Simulation summary

| formula | space group | theory | result |
|---|---|---|---|
| K2CeCdS4 | P2/m | r²SCAN+rVV10 shifted to the HSE06 gap | refractive index at long wavelengths 2.30; electronic permittivity 5.29; refractive index at 589 nm 2.57; birefringence at long wavelengths 0.221; birefringence at 589 nm 0.419; onset of direct absorption at 1 per μm 2.23 eV |
| C34H26Co2N8O10 | P-1 | r²SCAN+rVV10 shifted to the HSE06 gap | refractive index at long wavelengths 1.72; electronic permittivity 2.95; refractive index at 589 nm 1.75; birefringence at long wavelengths 0.277; birefringence at 589 nm 0.302; Abbe number 26 |
| Li3Ni2(CO3)4 | P1 | r²SCAN+U shifted to the HSE06 gap | refractive index at long wavelengths 1.80; electronic permittivity 3.24; refractive index at 589 nm 1.96; birefringence at long wavelengths 0.561; birefringence at 589 nm 0.949; onset of direct absorption at 1 per μm 1.65 eV |
| PuTiCl6 | C2/m | r²SCAN+U+rVV10 shifted to the HSE06 gap | refractive index at long wavelengths 1.89; electronic permittivity 3.56; refractive index at 589 nm 1.95; birefringence at long wavelengths 0.136; birefringence at 589 nm 0.179; onset of direct absorption at 1 per μm 2.68 eV |
| CsGdSe4 | P4/nbm | r²SCAN+rVV10 shifted to the HSE06 gap | refractive index at long wavelengths 2.58; electronic permittivity 6.63; refractive index at 589 nm 2.89; birefringence at long wavelengths 0.486; birefringence at 589 nm 0.718; onset of direct absorption at 1 per μm 2.26 eV |
| K4Cd2SnGe | Amm2 | r²SCAN shifted to the HSE06 gap | refractive index at long wavelengths 3.36; electronic permittivity 11.3; refractive index at 589 nm 3.71; birefringence at long wavelengths 0.747; birefringence at 589 nm 1.947; onset of direct absorption at 1 per μm 0.67 eV |
| NaHgBrF2 | P21/m | r²SCAN+rVV10 shifted to the HSE06 gap | refractive index at long wavelengths 1.78; electronic permittivity 3.18; refractive index at 589 nm 1.83; birefringence at long wavelengths 0.226; birefringence at 589 nm 0.256; Abbe number 22 |
| CaZrTi2O7 | P-1 | r²SCAN shifted to the HSE06 gap | refractive index at long wavelengths 2.16; electronic permittivity 4.68; refractive index at 589 nm 2.23; birefringence at long wavelengths 0.086; birefringence at 589 nm 0.093; Abbe number 26 |
| MgMn3(P2O7)2 | P21/c | r²SCAN+U shifted to the HSE06 gap | refractive index at long wavelengths 1.69; electronic permittivity 2.85; refractive index at 589 nm 1.70; birefringence at long wavelengths 0.004; birefringence at 589 nm 0.005; Abbe number 66 |
| Sr2MgTe3 | Pnma | r²SCAN+rVV10 shifted to the HSE06 gap | refractive index at long wavelengths 2.43; electronic permittivity 5.91; refractive index at 589 nm 2.61; birefringence at long wavelengths 0.033; birefringence at 589 nm 0.049; onset of direct absorption at 1 per μm 2.94 eV |
| Bi3ScO6 | P21/c | r²SCAN shifted to the HSE06 gap | refractive index at long wavelengths 2.44; electronic permittivity 5.93; refractive index at 589 nm 2.55; birefringence at long wavelengths 0.040; birefringence at 589 nm 0.042; Abbe number 17 |
| Rb2MnO4 | Pnma | r²SCAN+U shifted to the HSE06 gap | refractive index at long wavelengths 1.84; electronic permittivity 3.40; refractive index at 589 nm 2.01; birefringence at long wavelengths 0.036; birefringence at 589 nm 0.108; onset of direct absorption at 1 per μm 2.09 eV |
| BaAgP3O9 | P212121 | r²SCAN shifted to the HSE06 gap | refractive index at long wavelengths 1.63; electronic permittivity 2.64; refractive index at 589 nm 1.64; birefringence at long wavelengths 0.019; birefringence at 589 nm 0.020; Abbe number 73 |
| Ra(IO3)2 | C2/c | r²SCAN shifted to the HSE06 gap | refractive index at long wavelengths 1.85; electronic permittivity 3.42; refractive index at 589 nm 1.89; birefringence at long wavelengths 0.121; birefringence at 589 nm 0.133; Abbe number 31 |
| CsRbAg2HfSe4 | P2 | r²SCAN+rVV10 shifted to the HSE06 gap | refractive index at long wavelengths 2.26; electronic permittivity 5.12; refractive index at 589 nm 2.40; birefringence at long wavelengths 0.036; birefringence at 589 nm 0.039; Abbe number 12 |
| Rb2ZrW3O12 | R-3m | r²SCAN shifted to the HSE06 gap | refractive index at long wavelengths 2.12; electronic permittivity 4.48; refractive index at 589 nm 2.21; birefringence at long wavelengths 0.051; birefringence at 589 nm 0.053; Abbe number 17 |